DFT results

According to RPBE//r2SCAN+rVV10, the reaction AlCl2* + F* + HCl(g) → AlCl3* + HF(g) at a top Al atom (originally bonded to 5 F) on α-AlF3(01-12) at its fivefold site (1.92 nm² cell) (remark: not checked against measurements; a state may be metastable) has a ΔE_uptake of the ligand of 0.68 eV.

At the r2SCAN+rVV10 level, the reaction Si-O + H2O → Si-OH + H-O of one molecule with one Si-O bond in amorphous La2Si2O7 (at one 1.64 Å bond picked as typical, with the attacked Si bonded to 4 O, and the leaving O to 1 Si and 2 La at angles of 95° and 118° to the bond) (remark: barely checked against measurements; a learned potential made the glass; other bonds change too; probably about 0.2 eV too low, to judge by coupled cluster on molecules; the search is unsure in glasses with a metal; the highest of 3 saddles; includes the molecule's move from another atom, where it may react more easily; a higher saddle may lie on the way) shows a barrier to reaction from the molecule's energetically most favourable state beside the bond of 1.49 eV.

According to optB88-vdW//rev-vdW-DF2, the formation of cyclo[CH(SiH2)CHCHCHCH]* and H* from cyclo[CH(SiH3)CHCHCHCH]* on the Si termination of tetragonal MoSi2(112) (remark: not checked against measurements; the surface itself rearranges) has a ΔE of reaction with adsorbates at infinite separation of -0.67 eV.

According to rev-vdW-DF2, imidazole adsorbed on TiN(111), with a full layer of O in the places of the next N (molecularly adsorbed at 1.08 per nm²) (remark: not checked against measurements; an idealized termination; a bond of the surface opens) has an E_ads (negative for stable adsorption) of -0.84 eV.

According to r2SCAN+rVV10, a Mo atom (bonded to 2 O and 2 Cl, and to 2 Ir of the surface) of intact adsorbed MoO2Cl2 on adsorbate-free Ir (111) facet (surface concentration Γ = 0.98 nm⁻²) (remark: partly dissociated, with a bond stretched by over 18%; at best metastable, as a reacted form is lower) has a vertical distance above the highest heavy atom of the adsorbate-free surface of 2.3 Å.

According to HISS, a stack of Al2O3 on In-terminated InAs(001) (interface 2, the lower cation-terminated (001) face of InAs against Al2O3) (remark: one small model of the interface; the same calculation in HSE06 missed its lab check) has a VBO (VBM of InAs minus VBM of amorphous Al2O3) of 2.34 eV and a ΔE_C = E_C(a-Al2O3) − E_C(InAs) of 3.62 eV.

At the r2SCAN+rVV10 level, the band of the skeletal bend at C bonded to two C and Si (mixed with the C-C stretch of CH bonded to two C; antisymmetric Si-O stretch of O bonded to two Si; one mode per cell) at the reacting site after the step O-H* + SiPh(OMe)3 → O-SiPh(OMe)2* + MeOH on α-cristobalite SiO2(101) with 4.9 single silanols per nm² (1.6 nm² cell) (remark: such values missed their lab check in r2SCAN+rVV10; the product may have lower forms) shows an ω_harm of 1147 cm-1.

According to r2SCAN ΔSCF, Zr substituting for Hf paired with interstitial O in monoclinic HfO2 (charge +2, atom: Zr with 7 O at 2.05 to 2.41 Å, part of the defect) (remark: such values missed their lab check, which had only other elements) has an initial-state contribution to the Zr 3d core-level shift relative to substitutional Zr on the Hf site in charge state 0 of 0.63 eV.

According to HSE06, an N dangling bond bonded to two Si, close to the interface of Si3N4 on polar Al0.25Ga0.75N faces (5.2 Å into the amorphous Si3N4 from interface 1, the metal face, (0001), of Al0.25Ga0.75N against Si3N4, total charge +1, reaction: N-H + H on an anion → bare N + H2) (remark: one path at one site in one model; the bonds that change differ from those named; not checked against measurements) has a FS energy vs. bare neutral DB, H2(g) and a hole at the Al0.25Ga0.75N VB edge of -1.63 eV.

At the r2SCAN+rVV10 level, SiMe2(NMe2)2 adsorbed on Ru(0001), with a quarter layer of O in hcp hollows (2×2) (molecularly adsorbed at 0.99 per nm²) shows an energy cost of deforming the surface to its adsorbed geometry of 0.02 eV, an E(adsorbate in adsorbed geometry) − E(relaxed free adsorbate) of 0.36 eV, an interaction energy of the strained adsorbate and surface in the distortion/interaction analysis of -1.90 eV and a nonlocal vdW term of the adsorption energy of -0.80 eV.

At the DD-PBE0 on HSE06 geometries level, a substitutional Au atom paired with interstitial H in diamond cubic Si (charge 0, spin 1, about Cs symmetry, nucleus: Au with 1 H at 1.71 Å and 4 Si at 2.36 to 2.55 Å, part of the defect and with the most spin) (remark: the ground state is unsure) shows a ∫(ρ↑ − ρ↓) dV over the atom's Voronoi cell of 0.290 electrons.

At the ωB97M-V/SMD//B3LYP-D4 level, the aqueous cleavage of the Ge-Si bond of Ge(SiH3)(OH)2-SiH3 (a cluster model of SiGe) by HF with HCl (3 further explicit waters, etchant at 1 mol/L, its parts already together, associative path) (remark: this method missed its lab check) shows a Gibbs free energy of association of the separated reactants into the reactant complex at 25 °C of 6.7 kJ/mol, a Gibbs free energy of the first transition state (Ge-F bond formation and H transfer) relative to the separated reactants at 25 °C of 17.1 kJ/mol, a G_rel of the intermediate (adduct, 25 °C, separated reactants as reference) of -4.7 kJ/mol, a relative Gibbs energy of TS2 (Ge-Si cleavage and H transfer, 25 °C, separated reactants = 0) of 150.6 kJ/mol and a G(product complex) − G(separated reactants) at 25 °C of -30.8 kJ/mol.

According to B2GP-PLYP-D3(BJ)//ωB97X-D3(BJ), the gas-phase electron-impact dissociative ionization HfF(NH2) + e⁻ → NH2⁺ + HfF + 2e⁻ (remark: not checked against measurements; the spin-orbit correction may lower a closed shell slightly too much) has a thermochemical threshold at 0 K of 15.51 eV.

According to a collision-limit estimate on ωB97M(2)//PBE0-D3(BJ) with Lindemann falloff, the gas-phase reaction MoO2I → MoOI + O (remark: not checked against measurements) has a log10 of an upper bound on the rate constant in s⁻¹ at 300 °C, in 100 Pa of N2 of -42.6.

At the LAK level, interstitial O in a stack of monoclinic ZrO2(010) between TiN(001) electrodes with 5.5 more O per nm² (2.4 Å inside the electrode from interface 1, 9.2×10¹³ per cm²) (remark: one site in one model; the defect moves or rebonds away from this site) shows a net atomic charge of O from Bader analysis of -1.42 e.

According to PBEsol (partly with r2SCAN force constants) + T-matrix and Boltzmann transport, Sn substituting for Al in sapphire (Al2O3) (1×10²⁰ cm⁻³ of defects in the +1 charge state, neglecting phonon-carrier scattering) (remark: the same calculation in r2SCAN missed its lab check on dopants that give free carriers; the defect's scattering is probably a little low) has a mean defect scattering rate of 2 THz phonons of 1.4 ns⁻¹, a mean defect scattering rate of 3 THz phonons of 12 ns⁻¹, a mean defect scattering rate of 4 THz phonons of 120 ns⁻¹, a mean defect scattering rate of 6 THz phonons of 140 ns⁻¹, a mean defect scattering rate of 8 THz phonons of 95 ns⁻¹ and a mean defect scattering rate of 12 THz phonons of 110 ns⁻¹.

According to r²SCAN, wurtzite-type AlN with gadolinium substituted on 16.7% of the cation sites ((0001) film, +2% biaxial strain, one Al40Gd8N48 SQS) (remark: not checked against measurements) has a longitudinal sound velocity v_33^D of 8.31 km/s.

At the r²SCAN level, the antipolar Pbca phase of Hf0.5Zr0.5O2 with Ga substituted on 6.25% of the cation sites and 1.56% of the O sites vacant for charge compensation (lattice-matched to the polar phase's (001) plane under +3% biaxial strain, own minimum-energy orientation, cation disorder from a single Hf15Zr15Ga2O63 SQS) (remark: not checked against measurements) shows a calculated bandgap energy (counting any defect levels) of 4.12 eV.

According to r2SCAN with semicore states, an O atom (bonded to 1 In, 1 Ga and 2 Zn at 1.93 to 2.20 Å) in amorphous In-Ga-Zn oxide (In:Ga:Zn = 3:1:1) (defect-free, quenched sample 2) (remark: such values missed their lab check; a learned potential made the glass) has a ¹⁷O quadrupole coupling C_Q (eQV_zz/h) of -1.20 MHz.

According to PBEsol on HSE06 geometries, a vacancy of In in bixbyite In2O3 in Ia-3 (charge +1, spin 1, on the In site with 6 O at a mean 2.19 Å, about C1 symmetry, nucleus: O with 3 In at 2.17 to 2.29 Å, with the most spin) (remark: a lower, rearranged state exists; the state is in doubt) has an a_iso(¹⁷O) of -9.92 MHz, an anisotropic ¹⁷O hyperfine coupling constant b (A∥ = a + 2b) of -38.7 MHz, a ¹⁷O quadrupolar coupling constant C_Q of -6.49 MHz and a ∫(ρ↑ − ρ↓) dV over the atom's Voronoi cell of 0.548 electrons.

According to r2SCAN-D4//PBE0-D3(BJ), the gas-phase reaction CuEt → CuH + C2H4 (remark: not checked against measurements) has a one-step enthalpic barrier at 298 K of 167.3 kJ/mol.

According to a collision-limit estimate on CCSD(T)//PBE0-D3(BJ), the gas-phase reaction Ru(MeCp)(dmpd) → Ru(dmpd) + MeCp (dmpd: 2,4-dimethylpentadienyl) (remark: not checked against measurements) has an upper bound on log10(k∞/s⁻¹) at 200 °C of -39.2, an upper bound on log10(k∞/s⁻¹) at 300 °C of -28.6 and an upper bound on log10(k∞/s⁻¹) at 400 °C of -21.1.

At the RPBE//rev-vdW-DF2 level, SiH3(ads) → SiH2(ads) + H(ads) on NiSi(111) with mixed Ni/Si termination shows an activation energy from the adsorbed reactant of 0.50 eV.

According to rev-vdW-DF2, NHN adsorbed on Hf/N-terminated HfN(100) (remark: the program warned about an electronic state) has a d(N_ads–Hf_surf), shortest of 2.00 Å, an intra-adsorbate N–N bond length of 1.33 Å and a nitrogen–hydrogen bond length in the adsorbate of 1.03 Å.

According to G₀W₀@r2SCAN + r2SCAN relaxation energies, interstitial Fe in diamond (C) (remark: a lower state may be missing; less sure for a partly filled d or f shell; the host's gap may be too narrow; not converged with the cell's size; not checked against measurements) has a (−1/−2) charge transition level above the VBM of 5.19 eV.

At the optB88-vdW//r2SCAN+rVV10 level, the reaction [C4H7O]* + Hf(NMe2)4 → NMe2* + [C4H7O]Hf(NMe2)3* (Hf(NMe2)4 = tetrakis(dimethylamido)hafnium) at a full inhibitor layer of butanal (bound by butanal → C4H7O* + H*; 3.8 per nm²), less one molecule per cell, on clean (001) surface of C54-TiSi2 (1.57 nm² supercell) (remark: not checked against measurements; an unconfirmed saddle; the slab has a lower form) shows a TS energy relative to separated reactants of -0.23 eV and an activation barrier relative to the adsorbed state of 1.07 eV.

At the optB86b-vdW on r2SCAN geometries level, Cu substituting for Al in NiAl in Pm-3m, cubic (chemical potentials bounded by the elemental phases or spontaneous vacancy formation, competing compounds not considered) (remark: not checked against measurements) shows a solution energy of Cu under Ni-rich conditions, relative to bulk Cu of -0.19 eV and a solution energy of Cu under Al-rich conditions, relative to bulk Cu of 0.88 eV.

At the LAK on r2SCAN geometries level, an O atom (bonded to 2 In and 2 Zn; 3.05 Å from the defect) at interstitial H (charge -1; as a hydroxyl; nearest metals In at 2.5 Å, Zn at 2.6 Å, In at 2.6 Å, Ga at 2.8 Å and Zn at 2.8 Å) in melt-quenched amorphous InGaZnO4 (quench rate 3 K/ps) (remark: such values missed their lab check; a learned potential made the glass; it may ionize in a larger cell; metals trap two of the electrons, and in HSE06 such forms are almost never as stable as charge +1) shows a ¹⁷O quadrupole coupling C_Q (eQV_zz/h) of -1.53 MHz.

According to scalar-relativistic r2SCAN, a free pair of neutral oxygen and molybdenum atoms (lowest-lying state found, measured from the free-atom dissociation limit) (remark: not checked against measurements) has an E_int at R = 0.15 Å of 11010.3 eV, an E_int at R = 0.2 Å of 6470.2 eV, an E_int at R = 0.25 Å of 4068.5 eV, an E_int at R = 0.3 Å of 2659.0 eV, an E_int at R = 0.35 Å of 1804.6 eV and an E_int at R = 0.4 Å of 1270.2 eV.

At the LAK level, Al5Mo in R-3c (remark: not checked against measurements) shows a resistivity–mean free path product for transport along a, constant-λ approximation of 22.4 ×10⁻¹⁶ Ω m², a ρλ along the c axis at constant λ of 20.0 ×10⁻¹⁶ Ω m² and a direction-averaged ρ₀λ product (constant mean free path approximation) of 21.5 ×10⁻¹⁶ Ω m².

According to RPBE, RuAl in Pm-3m, cubic (uniaxial strain ⊥ (111), zero transverse strain) (remark: past the first instability in r2SCAN) has a true stress in tension at 36% strain of 28.3 GPa, a true stress in tension at 39% strain of 28.1 GPa, a true stress in tension at 42% strain of 28.0 GPa, a true stress in tension at 45% strain of 27.8 GPa and a true stress in tension at 48% strain of 27.6 GPa.

According to PBEsol + harmonic transition-state theory on rescaled r2SCAN geometries and vibrations, F(i) migration in Pt in Fm-3m, cubic (remark: not checked against measurements; run without spin, though r2SCAN would give the crystal moments; most of the impurity would be trapped at vacancies, so a measured diffusivity would be lower) has a base-10 logarithm of the diffusivity D (m²/s) at 100 °C of -16.1, a base-10 logarithm of the diffusivity D (m²/s) at 400 °C of -11.7, a base-10 logarithm of the diffusivity D (m²/s) at 800 °C of -9.7, an Arrhenius activation energy E_a of diffusion at 400 °C of 0.73 eV and a log10 D_0 (D_0 in m²/s, T = 400 °C) of -6.3.